Simulation summary

We ran DFT (r2SCAN) on Ti3TaC4 [Pm-3m] and found that its plasma frequency is 5.3 eV, its rms Fermi velocity √⟨v_F²⟩ is 0.72 ×10⁶ m/s, its Fermi-level density of states g(EF) summed over spin is 0.21 per eV per atom, its λep is 0.38, its transport electron-phonon coupling constant is 0.46 and its median phonon energy weighted by α_tr²F(ω)/ω is 40 meV.

When electron transport in Sb2TeS5 [Cmcm] is calculated with HSE06 + SOC, the Seebeck coefficient at 600 K and a carrier concentration of 1e+18 cm⁻³ is -523 μV K⁻¹, the Seebeck coefficient at 600 K and a carrier concentration of 1e+19 cm⁻³ is -340 μV K⁻¹, the Seebeck coefficient at 600 K and a carrier concentration of 1e+20 cm⁻³ is -155 μV K⁻¹ and the Seebeck coefficient at 600 K and a carrier concentration of 1e+21 cm⁻³ is -10 μV K⁻¹.

When Mn2ZrF8 [I-4] is calculated with r²SCAN+U and HSE06, the stiffness matrix element C16 is -0.2 GPa.

We ran DFT (r2SCAN) on the Al 2p core level of Ta3AlC2 [P63/mmc] (reference: aluminium, in space group 225) and found that its binding energy EB (EF = 0) is 72.52 eV, its core-electron binding energy shift (ΔCEBE) is -0.18 eV, its initial-state CLS is -0.52 eV and its core-level shift due to final-state effects is 0.34 eV.

We ran r²SCAN + SOC on selenium disulfide [P1] and found that its undoped electrical conductivity over relaxation time along the best-conducting direction at 900 K is 0.00036 ×10¹⁸ per Ω m s, its second-highest principal conductivity over scattering time at 900 K without doping is 0.00016 ×10¹⁸ per Ω m s and its undoped σ/τ along the least conducting axis at 900 K is 5e-05 ×10¹⁸ per Ω m s.

We ran DFT (r2SCAN) on zinc oxide [P63mc] (calculated at 300 K) and found that its cubic force at classical thermal amplitudes (% of harmonic) is 23, its 4ph percentage of the scattering rate of heat-carrying modes is 15 and its wave-like tunneling share of κL in percent is 2.

We ran r²SCAN+rVV10 on Ge2SeS [P21/m] (at 300 K) and found that its phononic part of the thermal conductivity for heat flow along the crystallographic a axis is 3.1 W m⁻¹ K⁻¹, its κ_lat (b axis) is 8.3 W m⁻¹ K⁻¹ and its LTC along the c-axis is 1.2 W m⁻¹ K⁻¹.

When CdO [P3m1] (at 300 K) is calculated with DFT (r2SCAN), the frequency at 50% cumulative lattice thermal conductivity is 61 cm^-1 and the frequency at 90% cumulative lattice thermal conductivity is 139 cm^-1.

When holes in SC16 GaAs [Pa-3] is calculated with r²SCAN + SOC (remark: The undoped crystal's own electrons and holes change the coefficient by 10 μV/K or more up to 10¹⁹ per cm³ at 300 K, up to 10¹⁹ at 600 K and up to 10²⁰ at 900 K, and the second set's often at heavier doping and lower temperature too. Those values, of which some even have their sign reversed, hang on the gap, and on giving electrons and holes the same relaxation time. r2SCAN can close a real gap), the Seebeck coefficient at 900 K and a carrier concentration of 1e+18 cm⁻³ is -94 μV K⁻¹, the Seebeck coefficient at 900 K and a carrier concentration of 1e+19 cm⁻³ is -40 μV K⁻¹, the Seebeck coefficient at 900 K and a carrier concentration of 1e+20 cm⁻³ is 178 μV K⁻¹ and the Seebeck coefficient at 900 K and a carrier concentration of 1e+21 cm⁻³ is 87 μV K⁻¹.

When Ta2RuPtSn2 [I-42d] is calculated with DFT (r2SCAN), the square root of the c-axis mean-square displacement (MSD) of Sn at 298 K is 0.064 angstrom and the √⟨u_⊥c²⟩ of Sn at 298 K is 0.064 angstrom.

We ran r²SCAN+rVV10 on Ge4SeS3 [P-1] and found that its dω_max/dP is -0.9 cm-1/GPa, its Grüneisen parameter of the highest-frequency mode is -0.07, its lowest mode gamma of vibrations at 50 cm-1 or higher is -0.4 and its K0 is 26 GPa.

When arsenic pentasulfide [Fdd2] is calculated with DFT (r2SCAN) (remark: signs depend on the cell's orientation), the frequency-doubling coefficient d31 is 10.4 pm/V, the frequency-doubling coefficient d33 is -0.83 pm/V and the frequency-doubling coefficient d32 is 0.07 pm/V.